amorphous SiO$_{2}$ slab bearing 1.4 free OH groups per square nanometer, one impact of a neutral 50 eV Ar atom, incident at 55° from the normal, on a line that passes 1.36 Å from O 3.6 Å below the top and 1.60 Å from O 4.2 Å below the top, slab at 0 K, depths below the host's highest atom, negative above it by r2SCAN molecular dynamics (remark: one trajectory, not a mean; a learned potential made the glass) => depth of the projectile at t = 0.8 fs -2.67 Å, depth of the projectile at t = 5 fs -2.29 Å, depth of the projectile at t = 9.2 fs -1.92 Å, depth of the projectile at t = 13.4 fs -1.55 Å, depth of the projectile at t = 17.6 fs -1.19 Å, depth of the projectile at t = 21.8 fs -0.83 Å
oxygen interstitial close to the SiO$_{2}$/Si$_{3}$N$_{4}$ interface, 0.5 Å inside a-SiO$_{2}$ from interface 2, Si coordination number 2 (q = +2) and 2 (q = -2) by TASK (remark: one site in one model; shallow levels aren't counted; includes a wider rearrangement of the stack; its depth differs with its charge) => stable defect charge at E$_{F}$ − E$_{V}$ = 0, with E$_{V}$ that of a-Si$_{3}$N$_{4}$ 1 e, q at E$_{F}$ = E$_{CBM}$ of amorphous Si$_{3}$N$_{4}$ -2 e